Crystal & Functional & Smallest bond length between C of the adsorbate and Cu of the surface [Å] & max. C-C bond length (adsorbate) [Å] & Longest carbon-hydrogen bond length in the adsorbate [Å] \\
\hline
CCHCHCHCC* on Cu(111) & rev-vdW-DF2 & 1.93 & 1.42 & 1.10 \\